Computed values

With r2SCAN+D3(BJ), we obtain for LuInS3 in Cmc21 (on the lattice of ScInS3) a median energy of optical transitions of 6.164 eV.
With DFT-r2SCAN, we obtain for Au2GaAsSe4 in I-4 a median energy of optical transitions of 2.273 eV.
With DFT-HSE06, we obtain for SrCrO4 in Pnma (lattice fixed to that of BaCrO4) a median energy of optical transitions of 7.627 eV.
Calculations on Mg2PbZnTe4 in Pm with DFT-PBEsol yield a median energy of optical transitions of 3.708 eV.
Calculations on Al2F3 in C2/m (on the lattice of In2F3) with DFT-PBEsol yield a median energy of optical transitions of 1.657 eV.
Calculations on HfOI2 in R3m (at 1 GPa) with r2SCAN+D3(BJ) yield a median energy of optical transitions of 5.333 eV.
With rev-vdW-DF2, we obtain for InBiSb2S3Te3 in Pm a median energy of optical transitions of 1.906 eV.
Calculations on CoPS in Pmn21 with mBEEF yield a median energy of optical transitions of 3.781 eV.
With DFT-r2SCAN, we obtain for In4AlP4Sb in Imm2 (P = 2 GPa) a median energy of optical transitions of 4.383 eV.
With AK13, we obtain for PbGe2SSe2 in Imm2 (P = 2 GPa) a median energy of optical transitions of 2.947 eV.
Calculations on Sn3PbO8 in Pm (-2% equibiaxial strain in (001)) with DFT-r2SCAN yield a median energy of optical transitions of 8.020 eV, an elastic strain energy of 4.927 meV atom⁻¹ and an average in-plane stress (tensile positive) of -3.056 GPa.
Calculations on ZrS2O8 in C2/m with rev-vdW-DF2 yield a median energy of optical transitions of 9.920 eV.
With DFT-PBEsol, we obtain for InAl3As3P in Amm2 (+4.5% shear strain between [100] and [001]) a median energy of optical transitions of 4.114 eV, an elastic strain energy of 6.988 meV atom⁻¹ and a τ of 2.121 GPa.
Calculations on CdSiP2 in P-4m2 with mTASK yield a median energy of optical transitions of 5.639 eV.
Calculations on CuAsN2 in Fdd2 (I-4 order) with DFT-r2SCAN yield a median energy of optical transitions of 3.785 eV and an energy per atom referenced to the I-42d atomic arrangement of 0.000 meV atom⁻¹.
With DFT-PBEsol, we obtain for BaSc2Te4O12 in P-1 (under uniaxial strain of -3.6% in the [100] direction) a median energy of optical transitions of 6.782 eV, an elastic strain energy of 4.415 meV atom⁻¹ and a longitudinal stress in uniaxial tension (+) or compression (−) of -2.241 GPa.
Calculations on CuYS2 in P-4m2 with DFT-r2SCAN yield a median energy of optical transitions of 5.170 eV.
Calculations on BeZn3TeS3 in R3m (Cm ordered phase, 50% dissimilar pairs) with DFT-r2SCAN yield a median energy of optical transitions of 6.337 eV and an energy per atom referenced to the R3m atomic arrangement of 0.000 meV atom⁻¹.
With HSE06+BSE, we obtain for AlSCl in R3m (under uniaxial strain of +0.8% in the [11-20] direction) a median energy of optical transitions of 7.715 eV.
Calculations on CdSnCl6 in R-3 with MS0 yield a median energy of optical transitions of 8.495 eV.
Calculations on YbI2 in Pnnm (+5.4% shear strain between [001] and [100]) with MS2 (remark: 4f levels left out) yield a median energy of optical transitions of 7.187 eV, an elastic strain energy of 3.078 meV atom⁻¹ and a τ of 0.461 GPa.
Calculations on Li2AlGaSe4 in I-4 with HSE06+BSE yield a median energy of optical transitions of 5.738 eV.
Calculations on epsilon-Bi2O3 (under uniaxial strain of +2% in the [100] direction) with DFT-r2SCAN yield a median energy of optical transitions of 6.367 eV.
With r2SCAN+rVV10, we obtain for Pb3CdS4 in P-43m a median energy of optical transitions of 4.680 eV.